Computed values

* α-cristobalite SiO2(101) at a single-silanol coverage of 4.9 groups/nm², etch step (*O)SiF3 + HF(g) + NH3(g) → *OH + NH3(g) + SiF4(g) (HF breaking the last Si-O back bond, with NH3 as the proton's relay), 1.63 nm² cell: r2SCAN+rVV10 change in outward dipole moment per cell after the reaction step and removal of any gaseous product, relative to the surface before the step 0.22 e Å